Compound, Space group, Method, Remark, Formation energy from the elements [eV atom⁻¹], measured
As2 B5 N2 Sb1, R3m, MACE-MPA-0 (machine-learned potential), -, 0.34, -
In2AlP2As, P3m1, WC, doubtful: it includes the strain energy of another functional's geometry, -0.30, -
Cu2GeTe3 (copper germanium telluride), P31m, DFT (PBEsol), -, 0.00, "Cu2GeTe3 (phase not stated): formation enthalpy -92 kJ/mol, or -0.159 eV/atom (298 K, EMF)"
Al2 As2 Ga1 In1 Sb2, Pm, r²SCAN+D3(BJ)+SOC, -, -0.33, -